First-principles data

| Compound | Space group | Case | Method | Result |
|---|---|---|---|---|
| β-Ga2O3 | C2/m | (100) surface, 18.2 Å film | DFT-PBE | mean NN distance 1.886 Å; geometric slab thickness excluding atomic radii 16.23 Å; shortest interatomic contact 1.848 Å |
| (111) antifluorite Mg2Sn surface | Fm-3m, No. 225 | 11.8-Å-thick slab | DFT-PBE | mean NN distance 2.890 Å; geometric slab thickness excluding atomic radii 9.264 Å; shortest interatomic contact 2.840 Å |
| (100) Cs3BrI2 surface | Cmmm, No. 65 | 12.6-Å-thick slab | DFT-PBEsol | mean NN distance 3.752 Å; geometric slab thickness excluding atomic radii 9.594 Å; shortest interatomic contact 3.686 Å |
| CoPt2Al2 | Imm2 | (010) surface, 7.4 Å film | DFT-PBE | mean NN distance 2.448 Å; geometric slab thickness excluding atomic radii 6.001 Å; shortest interatomic contact 2.382 Å |
| (010) ThReB4 surface | Cmmm, No. 65 | 14.3-Å-thick slab | DFT (r2SCAN) | mean NN distance 2.027 Å; geometric slab thickness excluding atomic radii 13.35 Å; shortest interatomic contact 1.698 Å |
| HfVSi | P4/nmm | (100) surface, 9.1 Å film | DFT (r2SCAN) | mean NN distance 2.568 Å; geometric slab thickness excluding atomic radii 7.386 Å; shortest interatomic contact 2.488 Å |
| (11-20) In2NP surface | P3m1, No. 156 | 7.6-Å-thick slab | DFT-PBEsol | mean NN distance 2.207 Å; geometric slab thickness excluding atomic radii 6.901 Å; shortest interatomic contact 2.066 Å |
| Rh | - | (111) surface slab, ~11 Å thick, outermost Rh replaced by Au | DFT-PBEsol | mean NN distance 2.654 Å; vertical height h between the lowest and highest atoms 9.115 Å; nearest-neighbour distance from a substitution site to the rest of the slab 2.874 Å |
| FeB-type YPt | Pnma | (010) surface, 4.5 Å film | DFT-PBEsol | mean NN distance 2.746 Å; geometric slab thickness excluding atomic radii 2.096 Å; shortest interatomic contact 2.746 Å |
| (110) ordered NiGe0.5Si0.5 surface | Pmm2, No. 25 | 9.1-Å-thick slab | DFT-PBE | mean NN distance 2.347 Å; geometric slab thickness excluding atomic radii 7.256 Å; shortest interatomic contact 2.286 Å |
| α-MgCl2 | - | nanosheet, layer count 1 | PBE+D3(BJ) | mean NN distance 2.505 Å; vertical height h between the lowest and highest atoms 2.766 Å; unit-cell edge length a 3.617 Å |
| CaZn2Sb2 | P-3m1 | (10-11) surface, 10.4 Å film | DFT-PBE | mean NN distance 2.759 Å; geometric slab thickness excluding atomic radii 7.740 Å; shortest interatomic contact 2.618 Å |
| (010) Ta3CN2 surface | Amm2, No. 38 | 9.2-Å-thick slab | DFT-PBEsol | mean NN distance 2.047 Å; geometric slab thickness excluding atomic radii 8.185 Å; shortest interatomic contact 1.980 Å |
| (11-20) ordered In0.8Ga0.2As0.4Sb0.6 surface | R3m, No. 160 | 4.5-Å-thick slab | DFT-PBE | mean NN distance 2.663 Å; geometric slab thickness excluding atomic radii 3.178 Å; shortest interatomic contact 2.449 Å |
| (11-20) CdBe4S3Se2 surface | R3m, No. 160 | 7.2-Å-thick slab | DFT (r2SCAN) | mean NN distance 2.117 Å; geometric slab thickness excluding atomic radii 6.664 Å; shortest interatomic contact 2.004 Å |
| (110) Ti3NbN4 surface | P4/mmm, No. 123 | 4.3-Å-thick slab | DFT-PBE | mean NN distance 2.103 Å; geometric slab thickness excluding atomic radii 2.437 Å; shortest interatomic contact 2.059 Å |
| Pt | Fm-3m | (110) surface, 4.2 Å film | DFT-PBEsol | mean NN distance 2.636 Å; geometric slab thickness excluding atomic radii 2.591 Å; shortest interatomic contact 2.591 Å |
| GeSb2Se4 | R-3m | (11-20) surface, 5.8 Å film | DFT-PBEsol | mean NN distance 2.504 Å; geometric slab thickness excluding atomic radii 4.457 Å; shortest interatomic contact 2.317 Å |
| (110) TaCoSb surface | F-43m, No. 216 | 4.2-Å-thick slab | DFT-PBE | mean NN distance 2.425 Å; geometric slab thickness excluding atomic radii 2.654 Å; shortest interatomic contact 2.332 Å |
| (010) AlB2N3 surface | Cm, No. 8 | 5.3-Å-thick slab | DFT-PBE | mean NN distance 1.527 Å; geometric slab thickness excluding atomic radii 4.042 Å; shortest interatomic contact 1.446 Å |
| ordered Si0.5Ge0.5As0.5P0.5 | - | nanosheet | DFT-PBE | mean NN distance 2.351 Å; vertical height h between the lowest and highest atoms 4.957 Å; unit-cell edge length a 3.667 Å; length of lattice vector b 21.39 Å; mean Ge–neighbor distance (4 nearest neighbors) 2.426 Å; mean Si–neighbor distance (4 nearest neighbors) 2.370 Å |
| (11-20) Ga2SbBi surface | R3m, No. 160 | 4.5-Å-thick slab | DFT-PBE | mean NN distance 2.682 Å; geometric slab thickness excluding atomic radii 3.001 Å; shortest interatomic contact 2.650 Å |
| (100) ordered In0.2Ga0.8As surface | Imm2, No. 44 | 6.2-Å-thick slab | DFT-PBE | mean NN distance 2.498 Å; geometric slab thickness excluding atomic radii 4.824 Å; shortest interatomic contact 2.461 Å |
| (100) epsilon-Ti2N surface | - | 12.4-Å-thick slab | DFT-PBE | mean NN distance 2.058 Å; geometric slab thickness excluding atomic radii 11.38 Å; shortest interatomic contact 1.977 Å |